DFT results

HSE06-D3(BJ)//r2SCAN+rVV10 run on H-passivated Si(100)-(2×1), each dimer atom bonded to one H, reaction Si-H* + SiMe3(OMe) → Si-SiMe3* + MeOH (ligand exchange on a hydrogen-ended surface), 1.18 nm² cell (remark: not checked against measurements) finished: adsorption energy before reaction (negative if bound) = -0.45 eV, reaction energy (from the separated reactants to the separated products) = 0.35 eV, reaction energy (from the separated reactants to the adsorbed products, before desorption) = 0.12 eV, desorption energy of the gaseous product = 0.24 eV
r2SCAN+rVV10 run on α-cristobalite SiO2(101) terminated by 4.9 non-geminal single silanol groups per nm², reaction O-SiMe3* + HfCl4 → O-HfCl3* + SiMe3Cl (inhibitor's displacement; following O-H* + SiMe3(NMe2) → O-SiMe3* + HNMe2; the grafted Si is bonded to one O of the surface), 1.63 nm² cell (remark: not checked against measurements) finished: adsorption energy before reaction (negative if bound) = -1.09 eV, reaction energy (from the separated reactants to the separated products) = -0.27 eV, reaction energy (from the separated reactants to the separated products, at the best site found) = -0.35 eV, reaction energy (from the separated reactants to the adsorbed products, before desorption) = -0.68 eV, desorption energy of the gaseous product = 0.41 eV